Computed values

| Crystal | Symmetry | Method | r2SCAN energy change on adsorption of H2O without dissociation [eV] |
|---|---|---|---|
| rhombohedral Au2C2Hf2Ti(0001) surface | R-3m | r2SCAN | -0.28 |
| rhombohedral Al3Co2Fe3(11-20) surface | R3m | r2SCAN | -0.55 |
| B19 IrW(001) surface | - | r2SCAN | -0.43 |
| rhombohedral Al2BiSb(11-20) surface | R3m | r2SCAN | -1.01 |
| monoclinic Au2B4TaTi2(001) surface | P2_1/m | r2SCAN | -0.31 |
| γ-brass Cu5Zn8(110) surface | - | r2SCAN | -0.40 |
| monoclinic CuIrNbNi4Te2(100) surface | C2/m | r2SCAN | -0.40 |
| CNb2P MAX phase(10-10) surface | - | r2SCAN | -0.88 |